Simulation summary

Task: estimate the rev-vdW-DF2 result for the Ru(c-CH2CHCHCHCHCH)(CO)3 adsorbate on the (0001) facet of Ru (remark: some starts fell apart, so it may be short-lived).
Answer: net atoms-in-molecules (AIM) charge of the adsorbate -1.20 e, change in work function due to adsorption of one adsorbate per 1.59 nm² -0.38 eV and maximum harmonic vibrational wavenumber of the adsorbate 3070 cm^-1

Q: What does rev-vdW-DF2 give for cyclo[C(CHC)CCHCHCH] adsorbed on Rh(211)?
A: The net atoms-in-molecules (AIM) charge of the adsorbate is -0.69 e, the change in work function due to adsorption of one adsorbate per 1.07 nm² is -0.69 eV and the maximum harmonic vibrational wavenumber of the adsorbate is 3107 cm^-1.

Task: estimate the r2SCAN+rVV10 result for Ni(CO)4 adsorbed on α-cristobalite SiO2(101) with 4.9 × 10¹⁴ single silanols per cm² (not dissociated, surface concentration 0.61E14 cm-2).
Answer: net QTAIM charge of the adsorbate 0.00 e and adsorption-induced vacuum level shift -0.09 eV

Q: What does rev-vdW-DF2 give for cyclo-CCCCHCHCH adsorbed on Ir(111)?
A: The net atoms-in-molecules (AIM) charge of the adsorbate is -0.43 e, the change in work function due to adsorption of one adsorbate per 1.03 nm² is -0.66 eV and the maximum harmonic vibrational wavenumber of the adsorbate is 3094 cm^-1.